| Crystal | Space group | Method | Result |
|---|---|---|---|
| VWCr2 | Fm-3m, cubic | r2SCAN | magnetization 0.15 T; degree of spin polarisation at the Fermi energy -35 % |
| Sc4Mg3Al | P4/mmm | r2SCAN | magnetization 0.053 T; degree of spin polarisation at the Fermi energy 16 % |
| FePd4Cu | Cmmm | r2SCAN | magnetization 0.62 T; degree of spin polarisation at the Fermi energy -49 % |
| Ba5Au2Zn | I4/mcm, tetragonal | r2SCAN | magnetization 0.004 T; degree of spin polarisation at the Fermi energy -29 % |
| FeGaRuO6 | P-31c, trigonal | r2SCAN+U | magnetization 0.38 T; degree of spin polarisation at the Fermi energy -100 % |
| Sc5In2Bi2 | Cmce | r2SCAN+rVV10 | magnetization 0.043 T; degree of spin polarisation at the Fermi energy 27 % |
| TaNiRuRh | Pmmm | r2SCAN | magnetization 0.037 T; degree of spin polarisation at the Fermi energy 15 % |
| Y6TiBi2 | P-62m, hexagonal | r2SCAN+rVV10 | magnetization 0.022 T; degree of spin polarisation at the Fermi energy -19 % |
| AgMnTe2 | R-3m, rhombohedral | r2SCAN | magnetization 0.48 T; degree of spin polarisation at the Fermi energy 87 % |
| CaRhPd | Imma, orthorhombic | r2SCAN | magnetization 0.046 T; degree of spin polarisation at the Fermi energy -17 % |
| Mg(BF4)3 | P63/m | r2SCAN+rVV10 | magnetization 0.064 T; degree of spin polarisation at the Fermi energy -100 % |
| Rb3PbPu3S8 | R-3m, rhombohedral | r2SCAN+rVV10 | magnetization 0.34 T; degree of spin polarisation at the Fermi energy 100 % |
| VNiIr2 | R-3m | r2SCAN | magnetization 0.049 T; degree of spin polarisation at the Fermi energy -15 % |
| Y2Mg | P4/mmm, tetragonal | r2SCAN | magnetization 0.031 T; degree of spin polarisation at the Fermi energy -3 % |
| K2AmCl6 | P21/c | r2SCAN+rVV10 | magnetization 0.22 T |
| TiPdP | Pnma, orthorhombic | r2SCAN | magnetization 0.22 T; degree of spin polarisation at the Fermi energy 9 % |